Task: estimate the HSE06 result for a substitutional As impurity at the B site (AsB) in zinc-blende BP (F-43m, No. 216) (zero net charge) (remark: rough, as its electronic state depends on the k-points; the force constants are rough).
Answer: As–P bond-stretching stiffness for each of the 4 P atoms closest to As 10.3 eV/Å²